Compound  Symmetry  System  Method  Remark  Result
CoNiPd$_2$Sb$_8$  P$\bar{1}$  +1.5% biaxial strain in the (001) plane, other dimensions held  r²SCAN  -  mean distance to the nearest neighbour 2.592 Å; shortest distance from Sb to its first shell of neighbours 2.535 Å; longest distance from Sb to its first shell of neighbours 2.869 Å
C$_{26}$H$_{16}$Se$_2$  P2/c  -  r2SCAN+D3(BJ)  -  formation energy 0.0 eV/atom
Ca3Zn2As4  C2/m  -  SOGGA  -  density of states within about 0.2 eV of the Fermi level 0.147 states/eV per atom
C$_4$In$_8$S$_2$SeTe  Imm2  -  PBEsol  -  density of states within about 0.4 eV of the Fermi level 0.255 states/eV per atom
double perovskite La$_2$LiO$_6$Ta  -  -  r²SCAN  doubtful  hole mass (harmonic mean over directions) 2.396 m_e
BiLa$_2$Te  Cmme  -  PET-MAD-S 1.6 (machine-learned potential)  -  shear modulus (Hill average) 21.34 GPa; Young's modulus (Hill average) 55.72 GPa; Poisson's ratio (Hill average) 0.305; longitudinal speed of sound in a polycrystal 3.254 km/s; transverse speed of sound in a polycrystal 1.723 km/s; elastic Debye temperature 174.5 K
cubic potassium chlorostannate  Fm$\bar{3}$m  -2.25% uniaxial strain along [110], other dimensions held  PBEsol  -  mean distance to the nearest neighbour 2.655 Å; shortest distance from Sn to its first shell of neighbours 2.432 Å; longest distance from Sn to its first shell of neighbours 2.438 Å
C-type lutetium disilicate  -  at 3 GPa  PBEsol  -  electron effective mass 0.46 m_e